r²SCAN predicts that AgAl$_2$CuSe$_2$Te$_2$ [P1] has an a-axis lattice constant of 5.972 angstrom, a unit-cell parameter b of 5.985 angstrom, a length of lattice vector c of 7.100 angstrom, a ρ$_{calc}$ of 5.115 g/cc and a mean nearest-neighbour distance of 2.495 angstrom.
r²SCAN gives Ga$_3$NPSb [P3m1] an a-axis lattice constant of 3.785 angstrom, a length of lattice vector c of 9.555 angstrom, a ρ$_{calc}$ of 5.265 g/cc, a mean nearest-neighbour distance of 2.214 angstrom, a shortest Ga–neighbor distance in the first coordination shell of 1.948 angstrom and a distance from gallium to the furthest atom in its first coordination sphere of 2.533 angstrom.
r²SCAN predicts that Cu$_2$GeSnY$_2$ [P3m1] has an a-axis lattice constant of 4.384 angstrom, a length of lattice vector c of 7.268 angstrom, a ρ$_{calc}$ of 6.812 g/cc and a mean nearest-neighbour distance of 2.697 angstrom.
r²SCAN predicts that MgZnO2 [I41/amd] (at 5 GPa) has an a-axis lattice constant of 4.192 angstrom, a length of lattice vector c of 8.437 angstrom, a ρ$_{calc}$ of 5.451 g/cc, a mean nearest-neighbour distance of 2.076 angstrom, a shortest Mg–neighbor distance in the first coordination shell of 2.069 angstrom and a distance from magnesium to the furthest atom in its first coordination sphere of 2.096 angstrom.
r2SCAN+D3(BJ) gives F$_6$NO$_2$Pt [Cmmm] (at 2 GPa) (remark: doubtful: two programs disagree under rVV10) an a-axis lattice constant of 6.381 angstrom and a volumetric strain of -6.815 %.
r²SCAN gives indium thallium aluminum antimonide (In$_2$TlAl$_2$Sb$_5$) [Imm2] (at 1.5 GPa) an a-axis lattice constant of 4.503 angstrom, a unit-cell parameter b of 22.51 angstrom, a length of lattice vector c of 6.342 angstrom, a ρ$_{calc}$ of 5.666 g/cc, a mean nearest-neighbour distance of 2.712 angstrom and a shortest Sb–neighbor distance in the first coordination shell of 2.645 angstrom.
r²SCAN predicts that aluminum vanadium oxide (AlVO$_4$) [C2/m] has an a-axis lattice constant of 11.66 angstrom, a unit-cell parameter b of 3.601 angstrom, a length of lattice vector c of 6.371 angstrom, a ρ$_{calc}$ of 3.701 g/cc, a mean nearest-neighbour distance of 1.755 angstrom and a β angle of the conventional unit cell of 107.9 deg.
r²SCAN predicts that cesium palladium fluoride (Cs$_2$PdF$_6$) [P$\bar{3}$m1] (at 5 GPa) has an a-axis lattice constant of 5.995 angstrom, a length of lattice vector c of 4.689 angstrom, a ρ$_{calc}$ of 5.532 g/cc, a mean nearest-neighbour distance of 2.140 angstrom, a shortest F–neighbor distance in the first coordination shell of 1.913 angstrom and a distance from fluorine to the furthest atom in its first coordination sphere of 1.913 angstrom.